- orthorhombic Ti$_{2}$SiGeO$_{8}$ (Imm2): rigid-ion Morse (force field) incompressibility 253 GPa
- tetragonal Hf$_{2}$LaKO$_{6}$ (P4/mmm): SevenNet-0 (machine-learned potential) incompressibility 168 GPa
- trigonal GaCu$_{2}$InO$_{4}$ (P$\bar{3}$m1): MACE-MPA-0 (machine-learned potential) incompressibility 129 GPa
- tetragonal CoPdGeSi (P4mm): SevenNet-l3i5 (machine-learned potential) (remark: doubtful: it relaxed to a cell whose proportions differ from the given one's by over 8%) incompressibility 132 GPa
- rhombohedral Ni$_{2}$ZrSrSb$_{2}$ (R3m): MACE-MPA-0 (machine-learned potential) incompressibility 59 GPa
- hexagonal-diamond Ge: DFT (PBEsol) incompressibility 66 GPa [experiment: Ge (phase not stated): bulk modulus 75.4 GPa (273 K, cubic, from single-crystal elastic constants)]
- monoclinic PdPtSi$_{2}$ (P2$_{1}$/m): PET-OMat-S (machine-learned potential) incompressibility 157 GPa
- monoclinic Sn$_{3}$C$_{2}$Ge (Cm): PET-OMat-S (machine-learned potential) incompressibility 79 GPa